Computed values

formula  system  functional  remark  result
NH3 adsorbed on bare In0.5Ga0.5As(110)  coverage 0.69 per nm², intact  HSE06-D3//r2SCAN+rVV10  the same calculation in r2SCAN+rVV10 missed its lab check; the alloy is an ordered stand-in  adsorption energy (negative if bound) -1.30 eV
Mo(N(CH3)2)4 adsorbed on Mo(110) precovered with 4.6 H per nm²  1.75 nm² cell  RPBE//rev-vdW-DF2  the same calculation in rev-vdW-DF2 missed its lab check on clean surfaces  adsorption energy (negative if bound) -0.53 eV
atomic H adsorbed on Ge(100)-(2×1), with one OH and one H on each dimer, and every OH on the same side of the row  surface coverage 0.78 /nm²  r2SCAN+rVV10  not checked against measurements; at best metastable, as a reacted form is lower in r2SCAN+rVV10; a bond of the surface opens  adsorption energy (negative if bound) -1.50 eV; adsorption energy (against half a free H2 molecule) 0.83 eV
Si3H8 adsorbed on hydroxylated α-Al2O3(0001), with 15.3 bridging OH per nm²  coverage 0.73 per nm², intact  HSE06-D3//r2SCAN+rVV10  not checked against measurements  adsorption energy (negative if bound) -0.65 eV
ZrCl4 adsorbed on bare Ta(110)  coverage 0.81 per nm², intact  vdW-DF2  the same calculation in r2SCAN+rVV10 missed its lab check; partly dissociated, with a bond stretched by over 18%  adsorption energy (negative if bound) -2.00 eV
Ti(NMe2)4 adsorbed on Si(100)-(2×1), with one NH2 and one H on each dimer, and every NH2 on the same side of the row  coverage 0.85 × 10¹⁴ cm⁻², molecular state  r2SCAN+rVV10  not checked against measurements  adsorption energy (negative if bound) -0.69 eV
MgCp2 adsorbed on bare β-Ga2O3(010)  coverage 0.73 × 10¹⁴ cm⁻², molecular state  RPBE-D3//r2SCAN+rVV10  not checked against measurements; partly dissociated, with a bond stretched by over 18%; the surface is metastable, as it has a lower form  adsorption energy (negative if bound) -2.92 eV
Si(nPr)(OMe)3 adsorbed on amorphous SiO2 with 4.1 F per nm²  coverage 0.69 × 10¹⁴ cm⁻², molecular state  rev-vdW-DF2//r2SCAN+rVV10  not checked against measurements; one small patch, and a learned potential made the glass; the surface is metastable, as it has a lower form  adsorption energy (negative if bound) -0.70 eV
Ru(10-11) with adsorbed CH3CH2CHCH2  -  rev-vdW-DF2  this method missed its lab check  adsorption energy (negative if bound) -1.74 eV; formation energy (against CH4(g) and H2(g)) 1.73 eV
HCN adsorbed on Ir(111) precovered with 3.9 C per nm²  1.03 nm² cell  r2SCAN+rVV10//rev-vdW-DF2  the same calculation in rev-vdW-DF2 missed its lab check on clean surfaces; the search may have missed a lower arrangement of the layer  adsorption energy (negative if bound) -1.19 eV; change in adsorption energy from the clean surface (positive if weaker) 0.48 eV
SiH3(NiPr2) on clean TiN(100)  coverage 0.86 × 10¹⁴ cm⁻², molecular state  rev-vdW-DF2  the same calculation in r2SCAN+rVV10 missed its lab check  adsorption energy (negative if bound) -1.35 eV
imidazole adsorbed on Si0.5Ge0.5(100)-(2×1), with one H on each dimer atom  coverage 0.82 × 10¹⁴ cm⁻², molecular state  r2SCAN+rVV10  not checked against measurements; one random arrangement of the alloy  adsorption energy (negative if bound) -0.33 eV
HBr adsorbed on β-Si3N4(0001) with 6.0 OH and 6.0 NH per nm²  coverage 0.67 per nm², intact  rev-vdW-DF2//r2SCAN+rVV10  not checked against measurements; the surface is metastable, as it has a lower form  adsorption energy (negative if bound) -0.29 eV
CH2NH adsorbed on Si-terminated ZrSi2(021) (axes c < a < b)  -  rev-vdW-DF2  this method missed its lab check  adsorption energy (negative if bound) -1.94 eV; formation energy (against CH4(g), NH3(g) and H2(g)) 0.46 eV
XeF2 on an initially clean TiO2(101) surface, anatase polymorph  coverage 0.86 × 10¹⁴ cm⁻², molecular state  r2SCAN+rVV10  not checked against measurements; at best metastable, as a reacted form is lower in r2SCAN+rVV10  adsorption energy (negative if bound) -0.85 eV
AlMe2Cl adsorbed on fluorinated monoclinic ZrO2(001), with 7.5 bridging F per nm²  coverage 0.93 × 10¹⁴ cm⁻², molecular state  RPBE-D3//r2SCAN+rVV10  not checked against measurements; counts from the monomer, though the vapour can be largely dimers  adsorption energy (negative if bound) -1.54 eV
Al(N(CH3)2)2F adsorbate on the (110) face of RhAl terminated by aluminum and rhodium  -  optB88-vdW//rev-vdW-DF2  the same calculation in rev-vdW-DF2 missed its lab check  adsorption energy (negative if bound) -2.89 eV; formation energy (against Al(s), CH4(g), NH3(g), HF(g) and H2(g)) -1.26 eV
Ti(OMe)4 adsorbed on bare C54-TiSi2(001)  coverage 0.64 × 10¹⁴ cm⁻², molecular state  rev-vdW-DF2  not checked against measurements; the slab relaxes otherwise than in r2SCAN+rVV10; the thin slab distorts; counts from the monomer, though the vapour can be largely dimers; the surface is metastable, as it has a lower form; a bond of the surface opens  adsorption energy (negative if bound) -3.38 eV
Si2H6* on Si-terminated TaSi2(10-12)  -  r2SCAN+rVV10//rev-vdW-DF2  the same calculation in rev-vdW-DF2 missed its lab check; an adsorbate has partly split  adsorption energy (negative if bound) -1.59 eV; formation energy (against SiH4(g) and H2(g)) -1.47 eV
bare m-WO3(001) with adsorbed NH3  coverage 0.92 × 10¹⁴ cm⁻², molecular state  r2SCAN+rVV10  -  adsorption energy (negative if bound) -1.58 eV
fluorinated wz-ZnO(10-10) (11.9 F/nm²) with adsorbed Cl2  coverage 0.75 × 10¹⁴ cm⁻², molecular state  RPBE-D3//r2SCAN+rVV10  not checked against measurements; the surface is metastable, as it has a lower form  adsorption energy (negative if bound) -0.15 eV
cyclic surface species [CH(SiCl3)CHCHCHCH] on the Si termination of NbSi2(10-12)  -  rev-vdW-DF2  this method missed its lab check  adsorption energy (negative if bound) -1.38 eV; formation energy (against HCl(g), SiH4(g), CH4(g) and H2(g)) 2.05 eV
H2O bound to hydroxylated monoclinic HfO2(001), areal density of bridging OH 7.6/nm²  coverage 0.95 × 10¹⁴ cm⁻², molecular state  HSE06-D3//r2SCAN+rVV10  not checked against measurements  adsorption energy (negative if bound) -0.88 eV
C2H4* on Si-terminated NiSi2(111)  -  RPBE//rev-vdW-DF2  the same calculation in rev-vdW-DF2 missed its lab check  adsorption energy (negative if bound) -0.57 eV; formation energy (against CH4(g) and H2(g)) 1.86 eV